Calculated properties

According to TM, BaCrNiAs2 (I-4m2) has an average DOS within approximately ±0.4 eV of the Fermi level of 0.480 states/eV per atom, a spin polarisation near the Fermi level of 46.52 % and a highest spin magnetic moment among all atomic sites of 2.370 μB.
According to DFT-PBEsol, Mo2CoNi (I4/mmm) has a volume per atom of 12.6 Å^3/atom.
According to DFT-r2SCAN, Mo4Co2CuNi (Pmm2) (2 + 2 superlattice) has an average DOS within approximately ±0.4 eV of the Fermi level of 0.787 states/eV per atom.
According to MS-B86bl, HfTiCr4 (Pmma) (2 + 2 superlattice) has a volume per atom of 13.8 Å^3/atom.
At the EAM (force field) level, MgZrCo4 (F-43m) shows a polycrystalline longitudinal sound velocity of 5.862 km s⁻¹, a transverse acoustic velocity v_T in polycrystalline form of 2.938 km s⁻¹ and a Θ_D (elastic) of 406.3 K.
According to DFT-r2SCAN, BaSrOTe (Pma2) (2 + 2 superlattice) has a hole conductivity effective mass (directional harmonic mean) of 0.747 m_0.
At the DFT-PBEsol level, VCoIrSi3 (R3m) (1 + 1 superlattice) shows a volume per atom of 14.1 Å^3/atom.
According to DFT-PBEsol, V2Ru3Ir3 (R-3m) (1 + 1 superlattice) has a Θ_D (elastic) of 487.8 K.
At the DFT-r2SCAN level, Pd6SnPb (Fm-3m) (1 + 1 superlattice) shows a heat of formation of -0.41 eV atom⁻¹.
At the DFT-HSE06 level, IrRh2Al3 (P4/mmm) shows a volume per atom of 13.1 Å^3/atom.
At the DFT-PBEsol level, LaCuAuGe2 (I-4m2) shows a volume per atom of 19.0 Å^3/atom.
According to DFT-r2SCAN, TiNi2SiGe (I4mm) (1 + 1 superlattice) has an average DOS within approximately ±0.4 eV of the Fermi level of 0.687 states/eV per atom.
At the TM level, HfRu2Cu (P4/mmm) shows a volume per atom of 14.5 Å^3/atom.
At the DFT-r2SCAN level, hexagonal La2O3 (P-3m1) shows a heat of formation of -3.69 eV atom⁻¹. Experiment gives it a formation enthalpy of -1800 kJ/mol, or -3.7 eV/atom (298 K).
According to TM, Pb3SnS2Te2 (Cm) has a CBM effective mass of 0.20 m_0.
According to PBEsol+DMFT, TaNbCr4 (F-43m) has a largest long-lived d-shell local moment in the paramagnetic state of 0.217 μB, a maximum equal-time d-shell moment of 1.985 μB and a quasiparticle mass enhancement 1/Z of 1.238.
According to DFT-PBEsol, CsKAu2Cl8 (C2) (1 + 1 superlattice) (remark: doubtful) has a CBM effective mass of 6.44 m_0.
At the DFT-r2SCAN level, Sc2Ag2Cu2InGa (P-4m2) (1 + 1 superlattice) shows a heat of formation of -0.32 eV atom⁻¹.
According to TM, LiAuS (Cmcm) has a CBM effective mass of 0.48 m_0.
At the r²SCAN-L level, ScHfN2 (P4/mmm) shows an average DOS within approximately ±0.4 eV of the Fermi level of 0.220 states/eV per atom.
According to r²SCAN+rVV10, Ti2Ta2NbWCo2 (P-4m2) (1 + 1 superlattice) has a heat of formation of -0.05 eV atom⁻¹.
According to DFT-r2SCAN, IrCo3 (Imm2) has a net magnetization of 1.48 Bohr magnetons per atom.
According to DFT (LDA), Ti3Zn (Pm-3m) has an average DOS within approximately ±0.4 eV of the Fermi level of 1.218 states/eV per atom.
At the MACE-MPA-0 (machine-learned potential) level, Nb2Co4AlGa (P4/mmm) (1 + 1 superlattice) shows a heat of formation of -0.36 eV atom⁻¹.
According to optPBE-vdW, CaMgGeSiN4 (P1) (2 + 2 superlattice) has a volume per atom of 12.2 Å^3/atom.
According to DFT-r2SCAN, CsNiS2 (R-3m) has an average DOS within approximately ±0.4 eV of the Fermi level of 0.478 states/eV per atom, a spin polarisation near the Fermi level of 95.41 % and a highest spin magnetic moment among all atomic sites of 0.907 μB.
At the DFT-PBEsol level, NaBC (P63/mmc) shows a volume per atom of 9.5 Å^3/atom.
At the DFT-HSE06 level, Y3HfO (Pm-3m) shows an average DOS within approximately ±0.4 eV of the Fermi level of 0.911 states/eV per atom.
At the DFT-HSE06 level, CdPbZr6 (P4/mmm) (1 + 1 superlattice) (remark: doubtful: it includes the strain energy of another functional's geometry) shows a heat of formation of -0.13 eV atom⁻¹.
According to DFT (LDA), Sn (P6/mmm) has an average DOS within approximately ±0.4 eV of the Fermi level of 0.486 states/eV per atom.
According to HSE06+D3(BJ), an atomically thin sheet of nickel monotelluride (two layers, parallel, Te over a deeper Te) has a calculated bandgap of 0.00 eV.
According to DFT-PBEsol, Sc2SnS (R-3m) has a ρ of 4.987 g/cm³, a mean nearest-neighbor separation of 2.639 angstrom, a lattice parameter along the a axis of 3.543 angstrom, a c-axis length of 22.12 angstrom and a mean interatomic distance between tin and its 6 nearest neighbouring atoms of 3.027 angstrom.